Simulation summary

At the r2SCAN meta-GGA level, cubic CoSn (space group No. 198) shows a shear elastic modulus of 55 GPa and an elastic modulus (E) of 144 GPa.

At the r2SCAN meta-GGA level, rhombohedral Hf4C3 (space group No. 166) shows a shear elastic modulus of 95 GPa and an elastic modulus (E) of 243 GPa.